Calculated properties

1. Ta₂HfC₃ (Immm): r²SCAN elongation of the equilibrium shape 1.01, flatness of the equilibrium shape 1, mean surface energy of the equilibrium shape 1.79 J/m², formation energy of a 5 nm particle -0.656 eV per atom, sphericity of the equilibrium shape 0.81
2. ZrLaSbO₆ (P312): r2SCAN+rVV10 elongation of the equilibrium shape 1, flatness of the equilibrium shape 1.21, share of the equilibrium shape on its main form of face 73 %, mean surface energy of the equilibrium shape 1.22 J/m², formation energy of a 5 nm particle -2.824 eV per atom, sphericity of the equilibrium shape 0.93
3. TaMo5 (C2/m): r²SCAN elongation of the equilibrium shape 1.01, flatness of the equilibrium shape 1, share of the equilibrium shape on its main form of face 19 %, mean surface energy of the equilibrium shape 3.15 J/m², formation energy of a 5 nm particle 0.301 eV per atom, sphericity of the equilibrium shape 0.96
4. Ti₉C₂O₄ (P3̄c1): r²SCAN elongation of the equilibrium shape 1.09, flatness of the equilibrium shape 1, share of the equilibrium shape on its main form of face 41.5 %, mean surface energy of the equilibrium shape 2.04 J/m², formation energy of a 5 nm particle -1.629 eV per atom, sphericity of the equilibrium shape 0.96
5. Bi₂AuRb (P2/m): r2SCAN+rVV10 elongation of the equilibrium shape 1.19, flatness of the equilibrium shape 1.08, share of the equilibrium shape on its main form of face 32 %, mean surface energy of the equilibrium shape 0.378 J/m², formation energy of a 5 nm particle -0.162 eV per atom, sphericity of the equilibrium shape 0.92
6. Sr2CdTeO6 (P21/c): r²SCAN elongation of the equilibrium shape 1.03, flatness of the equilibrium shape 1.02, share of the equilibrium shape on its main form of face 29 %, mean surface energy of the equilibrium shape 1.21 J/m², formation energy of a 5 nm particle -2.043 eV per atom, sphericity of the equilibrium shape 0.95
7. Zn₃Fe₁₃ (Amm2): r²SCAN elongation of the equilibrium shape 1.04, flatness of the equilibrium shape 1.02, mean surface energy of the equilibrium shape 2.081 J/m², formation energy of a 5 nm particle 0.217 eV per atom, sphericity of the equilibrium shape 0.95
8. AlSb: r2SCAN+rVV10 elongation of the equilibrium shape 1, flatness of the equilibrium shape 1, mean surface energy of the equilibrium shape 0.782 J/m², formation energy of a 5 nm particle -0.055 eV per atom, sphericity of the equilibrium shape 0.93